Calculated properties

When Ca2Cu3GaAl4 (P-4m2) is calculated with r2SCAN, the stiffness matrix element C11 is 131 GPa, the stiffness matrix element C12 is 30.1 GPa, the stiffness matrix element C13 is 64.1 GPa, the stiffness matrix element C33 is 104 GPa, the stiffness matrix element C44 is 26.7 GPa and the stiffness matrix element C66 is 35.5 GPa.

When D019 Ni3In is calculated with r2SCAN, the stiffness matrix element C11 is 245 GPa, the stiffness matrix element C12 is 134 GPa, the stiffness matrix element C13 is 109 GPa, the stiffness matrix element C33 is 312 GPa and the stiffness matrix element C44 is 61.7 GPa.

When cubic V2SiO7 (Pa-3, #205) is calculated with r2SCAN, the stiffness matrix element C11 is 157 GPa, the stiffness matrix element C12 is 26.4 GPa and the stiffness matrix element C44 is 44.3 GPa.

We ran r2SCAN+U on MnScF7 (P21) and found that its stiffness matrix element C11 is 81.0 GPa, its stiffness matrix element C12 is 26.0 GPa, its stiffness matrix element C13 is 25.2 GPa, its stiffness matrix element C22 is 99.6 GPa, its stiffness matrix element C23 is 27.7 GPa and its stiffness matrix element C33 is 140 GPa.

We ran r2SCAN+U on monoclinic Mo8O23 (P2/c, #13) and found that its stiffness matrix element C44 is 38.7 GPa, its stiffness matrix element C55 is 65.0 GPa, its stiffness matrix element C66 is 45.5 GPa, its stiffness matrix element C15 is 4.8 GPa, its stiffness matrix element C25 is 1.6 GPa and its stiffness matrix element C35 is 0.4 GPa.

We ran r2SCAN on orthorhombic V2CrSi (Ama2, #40) and found that its stiffness matrix element C44 is 162 GPa, its stiffness matrix element C55 is 122 GPa and its stiffness matrix element C66 is 125 GPa.

When moskvinite KNa2YSi6O15 is calculated with r2SCAN, the stiffness matrix element C44 is 48.0 GPa, the stiffness matrix element C55 is 25.1 GPa and the stiffness matrix element C66 is 50.9 GPa.

We ran r2SCAN on rhombohedral La2Rh2Zn15 (R-3m, #166) and found that its stiffness matrix element C11 is 166 GPa, its stiffness matrix element C12 is 55.9 GPa, its stiffness matrix element C13 is 63.1 GPa, its stiffness matrix element C33 is 145 GPa, its stiffness matrix element C44 is 37.2 GPa and its stiffness matrix element C14 is -2.4 GPa.

When Cs2WS4 (Pnma) is calculated with r2SCAN+rVV10, the stiffness matrix element C11 is 30.0 GPa, the stiffness matrix element C12 is 9.8 GPa, the stiffness matrix element C13 is 10.5 GPa, the stiffness matrix element C22 is 35.4 GPa, the stiffness matrix element C23 is 9.7 GPa and the stiffness matrix element C33 is 29.2 GPa.

When hexagonal ZrTiSbAs (P63mc, #186) is calculated with r2SCAN, the stiffness matrix element C11 is 171 GPa, the stiffness matrix element C12 is 72.1 GPa, the stiffness matrix element C13 is 86.5 GPa, the stiffness matrix element C33 is 183 GPa and the stiffness matrix element C44 is 107 GPa.

We ran r2SCAN+rVV10 on triclinic C18H24O2 (P-1, #2) and found that its stiffness matrix element C44 is 6.9 GPa, its stiffness matrix element C55 is 11.5 GPa, its stiffness matrix element C66 is 11.2 GPa, its stiffness matrix element C14 is 2.6 GPa, its stiffness matrix element C15 is 11.0 GPa and its stiffness matrix element C16 is 11.4 GPa.

When triclinic C6H5IN2O2 (P-1, #2) is calculated with r2SCAN+rVV10, the stiffness matrix element C24 is -6.2 GPa, the stiffness matrix element C25 is -0.9 GPa, the stiffness matrix element C26 is 0.0 GPa, the stiffness matrix element C34 is -24.3 GPa, the stiffness matrix element C35 is -9.6 GPa and the stiffness matrix element C36 is 5.5 GPa.

When monoclinic Fe2V4O13 (P21/c, #14) is calculated with r2SCAN+U, the stiffness matrix element C46 is 8.2 GPa.

We ran r2SCAN on monoclinic Sc4ZrRh (C2/m, #12) and found that its stiffness matrix element C11 is 122 GPa, its stiffness matrix element C12 is 53.5 GPa, its stiffness matrix element C13 is 40.7 GPa, its stiffness matrix element C22 is 147 GPa, its stiffness matrix element C23 is 51.3 GPa and its stiffness matrix element C33 is 123 GPa.

When C28H32Br2CuN8O2 (P-1) is calculated with r2SCAN+rVV10, the stiffness matrix element C44 is 6.5 GPa, the stiffness matrix element C55 is 4.7 GPa, the stiffness matrix element C66 is 4.4 GPa, the stiffness matrix element C14 is 2.2 GPa, the stiffness matrix element C15 is 0.6 GPa and the stiffness matrix element C16 is 1.1 GPa.

We ran r2SCAN+rVV10 on ZnAl2Te2Se2 (C2) and found that its stiffness matrix element C11 is 92.3 GPa, its stiffness matrix element C12 is 33.0 GPa, its stiffness matrix element C13 is 12.4 GPa, its stiffness matrix element C22 is 60.0 GPa, its stiffness matrix element C23 is 31.9 GPa and its stiffness matrix element C33 is 71.3 GPa.

When K3NaW2O8 (C2/c) is calculated with r2SCAN, the stiffness matrix element C46 is -3.8 GPa.

When CaVP2O7 (P-1) is calculated with r2SCAN+U, the stiffness matrix element C45 is -9.8 GPa, the stiffness matrix element C46 is 0.5 GPa and the stiffness matrix element C56 is 4.7 GPa.

We ran r2SCAN on monoclinic ZrTiPd2Sn2 (Pm, #6) and found that its stiffness matrix element C44 is 64.5 GPa, its stiffness matrix element C55 is 64.8 GPa, its stiffness matrix element C66 is 45.9 GPa, its stiffness matrix element C15 is 0.1 GPa, its stiffness matrix element C25 is 0.0 GPa and its stiffness matrix element C35 is -0.2 GPa.

We ran r2SCAN+rVV10 on triclinic C14H9ClN2O2S (P-1, #2) and found that its stiffness matrix element C11 is 22.1 GPa, its stiffness matrix element C12 is 7.1 GPa, its stiffness matrix element C13 is 14.6 GPa, its stiffness matrix element C22 is 18.8 GPa, its stiffness matrix element C23 is 6.1 GPa and its stiffness matrix element C33 is 30.1 GPa.

When monoclinic InSn3Bi (P21/m, #11) is calculated with r2SCAN+rVV10, the stiffness matrix element C11 is 63.1 GPa, the stiffness matrix element C12 is 32.7 GPa, the stiffness matrix element C13 is 47.1 GPa, the stiffness matrix element C22 is 65.8 GPa, the stiffness matrix element C23 is 44.6 GPa and the stiffness matrix element C33 is 51.1 GPa.

When orthorhombic Sr2Pt2Cd (Immm, #71) is calculated with r2SCAN, the stiffness matrix element C11 is 121 GPa, the stiffness matrix element C12 is 70.9 GPa, the stiffness matrix element C13 is 46.3 GPa, the stiffness matrix element C22 is 108 GPa, the stiffness matrix element C23 is 37.0 GPa and the stiffness matrix element C33 is 96.8 GPa.

We ran r2SCAN+rVV10 on triclinic C26H32N2 (P-1, #2) and found that its stiffness matrix element C11 is 22.6 GPa, its stiffness matrix element C12 is 14.5 GPa, its stiffness matrix element C13 is 4.5 GPa, its stiffness matrix element C22 is 18.7 GPa, its stiffness matrix element C23 is 8.6 GPa and its stiffness matrix element C33 is 27.7 GPa.

When tetragonal TaW2 (I4/mmm, #139) is calculated with r2SCAN, the stiffness matrix element C11 is 480 GPa, the stiffness matrix element C12 is 182 GPa, the stiffness matrix element C13 is 186 GPa, the stiffness matrix element C33 is 450 GPa, the stiffness matrix element C44 is 120 GPa and the stiffness matrix element C66 is 120 GPa.